Simulation summary

GGA-PBEsol gives Ruddlesden-Popper Ba2ZrO4 (-3% (001) biaxial strain) a strain energy per atom of 25.04 meV per atom and a mean in-plane stress σ∥ (positive = tensile) of -8.631 GPa.

GGA-PBEsol predicts that tetragonal BeCdSn2P4 (I-4) has a bulk modulus K of 71 GPa.

r²SCAN predicts that monoclinic Ca3HfZr2Sb6 (Cm) has a calculated E_gap of 0.00 eV.

r²SCAN predicts that cubic Sr6AlFeO2 (Fm-3m) (uniaxially strained by -1.5% along [111]) (remark: doubtful; without LO-TO splitting) has a maximum zone-center phonon frequency (no LO-TO splitting) of 299 cm⁻¹.

GGA-PBEsol gives orthorhombic Ga2AlNP2 (Imm2) a polycrystalline longitudinal elastic wave velocity vl of 6.809 km s⁻¹, an aggregate shear-wave velocity VS of 3.844 km s⁻¹ and a Debye temperature derived from elastic moduli of 499.2 K.

HSE06 gives rhombohedral Zr2PdAl3 (R-3m) (uniaxially strained by +1.5% along [1-100]) a minimum optical phonon frequency ω_min at the Γ point (imaginary modes negative) of 114.4 cm⁻¹.

rVV10 predicts that trigonal Li2Al2SeTe3 (P3m1) has a V/N of 29.1 Å^3/atom.

HSE06 predicts that tetragonal Li2CdI4 (P-42m) (+1.2% (001) biaxial strain) has a calculated E_gap of 3.64 eV.

HSE06 gives orthorhombic Hf2ZrTiO8 (Cmm2) (+2.4% biaxial strain in (001), no Poisson relaxation) a calculated E_gap of 4.19 eV.

r²SCAN predicts that tetragonal TiNb2Si2 (P4/mbm) has a heat of formation of -0.82 eV atom⁻¹.

optB86b-vdW predicts that monoclinic PtPdCd (C2/m) has an electronic density of states near the Fermi level (within about 0.2 eV) of 0.547 states/eV per atom.

GGA-PBEsol gives rhombohedral NaNCO (R3m) (at a pressure of 10 GPa) a hole effective mass (harmonic mean over directions) of 1.814 mₑ.

optB88-vdW gives ZrTeH2 (R-3m) a V/N of 15.1 Å^3/atom.

DD-r²SCANH gives rocksalt magnesium selenide (uniaxially strained by +1.2% along [001]) a calculated Eg (direct) of 4.136 eV. In the lab, unstrained MgSe (zinc blende, F-43m) shows a band gap of 4.05 eV (300 K).

PET-OMAD-S (machine-learned potential) gives rhombohedral Rh4Bi4Se3S (R3) (uniaxially strained by -0.8% along [11-20]) a strain energy per atom of 0.512 meV per atom and a uniaxial stress (+ tensile, − compressive) of -1.058 GPa.

r²SCAN predicts that tetragonal V4CoAg (P4/mmm) has a V/N of 13.3 Å^3/atom.